{"formula": "BaCaSn2O6", "sg": "Pmc21", "xc": "a calculation of effective masses (r²SCAN on HSE06's structure, without spin-orbit coupling)", "abs(Ev↑ − Ev↓) [eV]": 0.00}
{"formula": "K2RhGaH6", "sg": "Fm-3m", "xc": "a calculation of effective masses (r²SCAN on HSE06's structure, without spin-orbit coupling)", "abs(Ev↑ − Ev↓) [eV]": 0.00, "r2SCAN mean effective mass m* of the heavier carrier type [m0]": 0.30}
{"formula": "tetragonal perovskite NO2SrTa", "xc": "a calculation of effective masses (r²SCAN on HSE06's structure, without spin-orbit coupling)", "abs(Ev↑ − Ev↓) [eV]": 0.00, "r2SCAN mean effective mass m* of the heavier carrier type [m0]": 0.50}
{"formula": "Cd2SSe", "sg": "Pmc2_1, #26", "xc": "a calculation of effective masses (r²SCAN on HSE06's structure, without spin-orbit coupling)", "abs(Ev↑ − Ev↓) [eV]": 0.00, "r2SCAN mean effective mass m* of the heavier carrier type [m0]": 1.02}
{"formula": "AgGaSeS", "sg": "I212121", "xc": "a calculation of effective masses (r²SCAN on HSE06's structure, without spin-orbit coupling)", "abs(Ev↑ − Ev↓) [eV]": 0.00, "r2SCAN mean effective mass m* of the heavier carrier type [m0]": 0.93}
{"formula": "GeI4Sn", "sg": "Pm, #6", "xc": "a calculation of effective masses (r²SCAN on HSE06+D3's structure, without spin-orbit coupling)", "abs(Ev↑ − Ev↓) [eV]": 0.00}
{"formula": "LaNaSe2", "sg": "R-3m, #166", "xc": "a calculation of effective masses (r²SCAN on HSE06's structure, without spin-orbit coupling)", "abs(Ev↑ − Ev↓) [eV]": 0.00, "r2SCAN mean effective mass m* of the heavier carrier type [m0]": 1.42}
{"formula": "Na3La3Sn2Se8", "sg": "C2", "xc": "a calculation of effective masses (r²SCAN on HSE06's structure, without spin-orbit coupling)", "abs(Ev↑ − Ev↓) [eV]": 0.00, "r2SCAN mean effective mass m* of the heavier carrier type [m0]": 0.35}
{"formula": "beta-GaLiO2", "xc": "a calculation of effective masses (r²SCAN on HSE06's structure, without spin-orbit coupling)", "abs(Ev↑ − Ev↓) [eV]": 0.00}
{"formula": "scheelite-type AsLuO4", "xc": "a calculation of effective masses (r²SCAN on PBE0's structure, without spin-orbit coupling)", "abs(Ev↑ − Ev↓) [eV]": 0.00}
{"formula": "LaI3", "sg": "Cmcm", "xc": "a calculation of effective masses (r²SCAN on HSE06+D3's structure, without spin-orbit coupling)", "abs(Ev↑ − Ev↓) [eV]": 0.00}
{"formula": "NaInSeS", "sg": "R3m", "xc": "a calculation of effective masses (r²SCAN on HSE06's structure, without spin-orbit coupling)", "abs(Ev↑ − Ev↓) [eV]": 0.00}